DFT results

## KIn2CP [#99], biaxial ε_∥ = -1.5%, (110) plane
LAK results
remark: doubtful: the gap is so narrow that the bands may be crossed or inverted
computed smallest direct gap: 0.705 eV

## Fe5Co2Ni3 [#10], +2% strain along [010], no Poisson relaxation
PET-OMat-S (machine-learned potential) results
energy relative to the unstrained cell: 3.420 meV/atom
uniaxial stress, positive in tension: 4.618 GPa

## Ti2TaNbRu4 [#123], biaxial ε_∥ = +0.8%, (001) plane
DFT-PBEsol results
lattice constant a: 3.085 Å
lattice constant c: 12.50 Å
density: 10.80 g/cm³
mean distance to the nearest neighbour: 2.658 Å
shortest distance from Ti to its first shell of neighbours: 2.621 Å
longest distance from Ti to its first shell of neighbours: 2.667 Å

## IrCo2RuSi4 [#6]
MACE-MPA-0 (machine-learned potential) results
bulk modulus: 186 GPa